Calculated properties

HoMnSi (space group Pnma), (100) surface, ending in Ho over Mn by r2SCAN → average surface stress (f_xx + f_yy)/2 (positive in tension) 0.8 N/m
orthorhombic B4CrSm (space group Pbam, orthorhombic), (010) face, 2 B termination above Sm by r2SCAN → average surface stress (f_xx + f_yy)/2 (positive in tension) 0.4 N/m
orthorhombic CoFe5 (space group Cmmm, orthorhombic), (130) face, a half-occupied layer of Fe2Co termination above 3 Fe by r2SCAN → average surface stress (f_xx + f_yy)/2 (positive in tension) 2.3 N/m
BaMg2Sn2 (space group P4/nmm), (100) surface, ending in BaMg2Sn2 over BaMg2Sn2 by r2SCAN → average surface stress (f_xx + f_yy)/2 (positive in tension) 0.4 N/m